Simulation summary

the acid-hydrolytic rupture of the Si–N linkage of SiF3-N(SiH3)2 (a molecular model of silicon nitride) by H3O⁺ in aqueous media (3 further explicit waters, etchant at 1 mol/L, associative path) was studied in LC-ωPBE-D3(BJ)/SMD//B3LYP-D4 (remark: this method missed its lab check; the change with temperature is unreliable; ωB97M-V's Si-N barriers are far below those from measured etch rates), where its log₁₀(k_TST/s⁻¹) per bond (80 °C, [etchant] = 1 M) equals 1.3 and its log₁₀(k_TST/s⁻¹) per bond (160 °C, [etchant] = 1 M) equals 1.2.
Within ωB97M-V/C-PCM//B3LYP-D4, the reaction of the F⁻ anion with Si(NH2)3–N(CH3)SiH3 (model compound for SiCN) that cleaves the Si–N linkage in water (3 further explicit waters, etchant at 1 mol/L, associative path) (remark: this method missed its lab check; the change with temperature is unreliable; ωB97M-V's Si-N barriers are far below those from measured etch rates) is found to have a log₁₀(k_TST/s⁻¹) per bond (80 °C, [etchant] = 1 M) of -1.6.
wet-chemical oxidation of the Ge-H bond in GeH3-H with an aqueous H2O2 solution (3 further explicit waters, etchant at 1 mol/L, one-step oxidation) was studied in LC-ωPBE-D3(BJ)/SMD//B3LYP-D4 (remark: this method missed its lab check; the change with temperature is unreliable; B3LYP-D4 and ωB97M-V disagree, so the saddle may be misplaced; ωB97M-V's barriers for Ge and SiGe are far above those from measured etch rates), where its log₁₀(k_TST/s⁻¹) per bond (80 °C, [etchant] = 1 M) equals -16.9.
the hydrolytic splitting of the Si(OH)3-OB(OH)2 cluster (borosilicate glass model) at its Si-O linkage by H3O⁺ in acidic aqueous solution (3 further explicit waters, etchant at 1 mol/L, associative path) was studied in ωB97M-V/C-PCM//B3LYP-D4 (remark: this method missed its lab check; the change with temperature is unreliable; probably too high, as the hydronium must stay beside the bond), where its log₁₀(k_TST/s⁻¹) per bond (80 °C, [etchant] = 1 M) equals -1.2 and its log₁₀(k_TST/s⁻¹) per bond (160 °C, [etchant] = 1 M) equals -0.6.
Within DLPNO-CCSD(T)/CBS//B3LYP-D4 plus ωB97M-V/SMD solvation, the aqueous cleavage of the Si-C bond of Si(OH)F2-CH2SiH3 (a cluster model of SiC or SiCO) by HF (3 further explicit waters, etchant at 1 mol/L, associative path) (remark: this method missed its lab check; the change with temperature is unreliable) is found to have a log₁₀(k_TST/s⁻¹) per bond (80 °C, [etchant] = 1 M) of -11.7.
the wet-etch step in which aqueous HF2⁻ breaks the Si-N bond of the SiCN cluster model Si(CH2SiH3)(OH)2-NHSiH3 (3 further explicit waters, etchant at 1 mol/L, associative path) was studied in r2SCAN-D4/SMD//B3LYP-D4 (remark: this method missed its lab check; the change with temperature is unreliable; ωB97M-V's Si-N barriers are far below those from measured etch rates), where its log₁₀(k_TST/s⁻¹) per bond (80 °C, [etchant] = 1 M) equals 2.6.
Within ωB97M-V/C-PCM//B3LYP-D4, the aqueous-phase hydrolysis of the Si-N linkage by water in the Si(OH)3-NHSi(CH3)3 cluster representing SiCN (3 further explicit waters, in pure water, associative path) (remark: this method missed its lab check; the change with temperature is unreliable; ωB97M-V's Si-N barriers are far below those from measured etch rates) is found to have a log₁₀(k_TST/s⁻¹) per bond (pure H₂O, 80 °C) of -0.7 and a log₁₀(k_TST/s⁻¹) per bond (pure H₂O, 160 °C) of -0.1.
Within LC-ωPBE-D3(BJ)/SMD//B3LYP-D4, the aqueous cleavage of the Si-O bond of Si(OH)2F-OSiH3 (a cluster model of SiO2) by OH⁻ with N(CH3)4⁺ (3 further explicit waters, etchant at 1 mol/L, its parts already together, associative path) (remark: this method missed its lab check; the change with temperature is unreliable) is found to have a per-bond log10 TST rate (rate in s⁻¹) for 1 M preassociated etchant at T = 80 °C of 4.7.
the aqueous cleavage of the Ge-F bond of Ge(OH)3-F by OH⁻ (3 further explicit waters, etchant at 1 mol/L, associative path) was studied in ωB97M-V/C-PCM//B3LYP-D4 (remark: this method missed its lab check; the change with temperature is unreliable), where its log₁₀(k_TST/s⁻¹) per bond (80 °C, [etchant] = 1 M) equals 9.5.
Within r2SCAN-D4/SMD//B3LYP-D4, the aqueous oxidation of the Si-Si bond of Si(AsH2)(SiH3)(OH)-SiH3 (a cluster model of silicon with arsenic) by H2O2 (3 further explicit waters, etchant at 1 mol/L, multistep oxidation) (remark: this method missed its lab check; the change with temperature is unreliable) is found to have a log₁₀(k_TST/s⁻¹) per bond (80 °C, [etchant] = 1 M) of 1.5.
the aqueous-phase reaction of HF, aided by H3O⁺, with the silicon nitride model compound Si(NHSiH3)(NH2)2-NH2 to break the Si–N bond (3 further explicit waters, etchant at 1 mol/L, its parts already together, associative path) was studied in PBE0-D3(BJ)/SMD//B3LYP-D4 (remark: this method missed its lab check; the change with temperature is unreliable; ωB97M-V's Si-N barriers are far below those from measured etch rates), where its per-bond log10 TST rate (rate in s⁻¹) for 1 M preassociated etchant at T = 80 °C equals 7.7.
Within ωB97M-V/C-PCM//B3LYP-D4, aqueous-phase Si–Br bond scission in SiH3-Br by water (aided by HF) (3 further explicit waters, etchant at 1 mol/L, associative path) (remark: this method missed its lab check; the change with temperature is unreliable; rough, as its top isn't a saddle) is found to have a log₁₀(k_TST/s⁻¹) per bond (80 °C, [etchant] = 1 M) of 6.5.
Within PBE0-D3(BJ)/SMD//B3LYP-D4, Ge–Ge bond scission in the Ge model cluster GeH2(GeH3)–GeH3 by F⁻(aq) (3 further explicit waters, etchant at 1 mol/L, direct path with no adduct) (remark: this method missed its lab check; the change with temperature is unreliable; ωB97M-V's barriers for Ge and SiGe are far above those from measured etch rates) is found to have a log₁₀(k_TST/s⁻¹) per bond (80 °C, [etchant] = 1 M) of -12.6.
the aqueous cleavage of the Si-O bond of Si(OSiH3)3-OH (a cluster model of SiO2) by HF with H3O⁺ (3 further explicit waters, etchant at 1 mol/L, its parts already together, associative path) was studied in r2SCAN-D4/SMD//B3LYP-D4 (remark: this method missed its lab check; the change with temperature is unreliable), where its per-bond log10 TST rate (rate in s⁻¹) for 1 M preassociated etchant at T = 80 °C equals 1.1.
the cleavage of the Si–N bond in the silicon nitride model cluster Si(NH2)3-NHSiH3 by aqueous OH⁻ in the presence of N(CH3)4⁺ (3 further explicit waters, etchant at 1 mol/L, its parts already together, associative path) was studied in LC-ωPBE-D3(BJ)/SMD//B3LYP-D4 (remark: this method missed its lab check; the change with temperature is unreliable; ωB97M-V's Si-N barriers are far below those from measured etch rates), where its per-bond log10 TST rate (rate in s⁻¹) for 1 M preassociated etchant at T = 80 °C equals 0.2.
the aqueous cleavage of the Ge-H bond of GeH(SiH3)(OH)-H (a cluster model of SiGe) by HF (3 further explicit waters, etchant at 1 mol/L, associative path) was studied in PBE0-D3(BJ)/SMD//B3LYP-D4 (remark: this method missed its lab check; the change with temperature is unreliable; ωB97M-V's barriers for Ge and SiGe are far above those from measured etch rates), where its log₁₀(k_TST/s⁻¹) per bond (80 °C, [etchant] = 1 M) equals -6.1.